## C$_{10}$H$_6$Cl$_4$O$_2$P$_2$ (space group P2$_1$)
r2SCAN meta-GGA results
r2SCAN band gap without spin-orbit coupling: 2.95 eV

## MgCdS$_2$ (space group Pmn2$_1$)
r2SCAN meta-GGA results
r2SCAN band gap without spin-orbit coupling: 2.27 eV

## SrY$_2$Si$_2$S$_8$ (space group Cc)
r2SCAN meta-GGA results
r2SCAN band gap without spin-orbit coupling: 3.19 eV

## Sr2(SO3)(SO4) (space group Cm)
r2SCAN meta-GGA results
r2SCAN band gap without spin-orbit coupling: 5.65 eV

## K$_2$GeTeS$_2$ (space group C2/m)
r2SCAN meta-GGA results
r2SCAN band gap without spin-orbit coupling: 1.60 eV

## Ca$_2$MgBi$_2$ (space group Ibam)
r2SCAN meta-GGA results
r2SCAN band gap without spin-orbit coupling: 1.10 eV

## C$_5$H$_8$N$_2$S (space group Cmcm)
r2SCAN meta-GGA results
r2SCAN band gap without spin-orbit coupling: 3.38 eV

## BaAg$_2$SiSe$_2$S$_2$ (space group C2)
r2SCAN meta-GGA results
r2SCAN band gap without spin-orbit coupling: 1.07 eV

## Cs$_2$CaMgAs$_2$ (space group P-4m2)
r2SCAN meta-GGA results
r2SCAN band gap without spin-orbit coupling: 1.73 eV

## AgCu$_3$Ta$_4$O$_{12}$ (space group Im-3)
r2SCAN meta-GGA results
r2SCAN band gap without spin-orbit coupling: 0.17 eV

## Y3SeBr4Cl3 (space group P3m1)
r2SCAN meta-GGA results
r2SCAN band gap without spin-orbit coupling: 3.57 eV

## C$_{20}$H$_{30}$Se (space group C2)
r2SCAN meta-GGA results
r2SCAN band gap without spin-orbit coupling: 3.89 eV